Crystal	Case	Functional	Remark	Result
freestanding Hf0.5Zr0.5O2 membrane with (010) faces and 6 cation layers, derived from the monoclinic P21/c polymorph	Hf planes alternating with Zr planes, HF coverage: 1 per 27 Å² cell on each face	r2SCAN+rVV10	not checked against measurements	interlayer spacing between cation layers 1 and 2 (numbered from the surface, averaged over both faces) 2.606 Å; interlayer spacing between cation layers 2 and 3 (numbered from the surface, averaged over both faces) 2.613 Å; interlayer spacing between cation layers 3 and 4 (numbered from the surface, averaged over both faces) 2.601 Å
freestanding ZrO2 membrane with (101) faces and 12 cation layers, derived from the polar oIII polymorph (Pca2_1)	P along [001], double-sided H2O adsorption (3 per face) with 1 H⁺ removed at P+ and re-adsorbed at P−, all per 37 Å² cell	r2SCAN+rVV10	not checked against measurements	cation sublattice layer spacing L1–L2 (L1 at the positive face of the polarization P) 1.654 Å; cation sublattice layer spacing L2–L3 (L1 at the positive face of the polarization P) 1.912 Å; cation sublattice layer spacing L3–L4 (L1 at the positive face of the polarization P) 1.791 Å; cation sublattice layer spacing L4–L5 (L1 at the positive face of the polarization P) 1.836 Å; cation sublattice layer spacing L5–L6 (L1 at the positive face of the polarization P) 1.826 Å; cation sublattice layer spacing L6–L7 (L1 at the positive face of the polarization P) 1.828 Å
free-standing (101) slab of tetragonal (P42/nmc) HfO2 with 5 cation layers	indices for (a, b, c) = (3.6, 3.6, 5.2) Å, 3 HCl(ads) per 45 Å² on each side	r2SCAN+rVV10	not checked against measurements; it may have no barrier to the lower form; only metastable	interlayer spacing between cation layers 1 and 2 (numbered from the surface, averaged over both faces) 3.009 Å; interlayer spacing between cation layers 2 and 3 (numbered from the surface, averaged over both faces) 2.960 Å
suspended 12-cation-layer-thick TiO2 membrane cut parallel to the (110) plane of anatase (I41/amd)	after adsorption of 1 H2O per 25 Å² on each of the two surfaces	r2SCAN+rVV10	not checked against measurements	interlayer spacing between cation layers 1 and 2 (numbered from the surface, averaged over both faces) 1.197 Å; interlayer spacing between cation layers 2 and 3 (numbered from the surface, averaged over both faces) 1.404 Å; interlayer spacing between cation layers 3 and 4 (numbered from the surface, averaged over both faces) 1.284 Å; interlayer spacing between cation layers 4 and 5 (numbered from the surface, averaged over both faces) 1.373 Å; interlayer spacing between cation layers 5 and 6 (numbered from the surface, averaged over both faces) 1.300 Å; interlayer spacing between cation layers 6 and 7 (numbered from the surface, averaged over both faces) 1.367 Å
a free-standing (10-10) film of 12 cation layers cut from α (corundum, R-3c) Al2O3	indexed on a 4.8 × 4.8 × 13.0 Å cell, with 3 × (O replaced by 2 F) on each face per 62 Å² cell	r2SCAN+rVV10	not checked against measurements	interlayer spacing between cation layers 1 and 2 (numbered from the surface, averaged over both faces) 1.368 Å; interlayer spacing between cation layers 2 and 3 (numbered from the surface, averaged over both faces) 1.394 Å; interlayer spacing between cation layers 3 and 4 (numbered from the surface, averaged over both faces) 1.357 Å; interlayer spacing between cation layers 4 and 5 (numbered from the surface, averaged over both faces) 1.377 Å; interlayer spacing between cation layers 5 and 6 (numbered from the surface, averaged over both faces) 1.368 Å; interlayer spacing between cation layers 6 and 7 (numbered from the surface, averaged over both faces) 1.374 Å
substrate-free (001) film of beta-Ga2O3 (C2/m) made up of 6 cationic layers	2×1 slab with NH3 adsorbed on both sides, 1 per 37 Å² on each, indexed to a 12.2 × 3.0 × 5.8 Å cell	r2SCAN+rVV10	not checked against measurements	interlayer spacing between cation layers 1 and 2 (numbered from the surface, averaged over both faces) 2.723 Å; interlayer spacing between cation layers 2 and 3 (numbered from the surface, averaged over both faces) 2.932 Å; interlayer spacing between cation layers 3 and 4 (numbered from the surface, averaged over both faces) 2.710 Å
a free-standing (100) film of 8 cation layers cut from rock salt (Fm-3m) AlN	bare	r2SCAN+rVV10	not checked against measurements	interlayer spacing between cation layers 1 and 2 (numbered from the surface, averaged over both faces) 1.980 Å; interlayer spacing between cation layers 2 and 3 (numbered from the surface, averaged over both faces) 2.022 Å; interlayer spacing between cation layers 3 and 4 (numbered from the surface, averaged over both faces) 2.013 Å; interlayer spacing between cation layers 4 and 5 (numbered from the surface, averaged over both faces) 2.014 Å
free-standing (0001) film of 10 cation layers cut from layered hexagonal (P63/mmc) ZnO	hkl relative to a 3.4 Å × 3.4 Å × 4.4 Å cell, unpassivated	r2SCAN+rVV10	not checked against measurements	interlayer spacing between cation layers 1 and 2 (numbered from the surface, averaged over both faces) 2.175 Å; interlayer spacing between cation layers 2 and 3 (numbered from the surface, averaged over both faces) 2.232 Å; interlayer spacing between cation layers 3 and 4 (numbered from the surface, averaged over both faces) 2.218 Å; interlayer spacing between cation layers 4 and 5 (numbered from the surface, averaged over both faces) 2.220 Å; interlayer spacing between cation layers 5 and 6 (numbered from the surface, averaged over both faces) 2.219 Å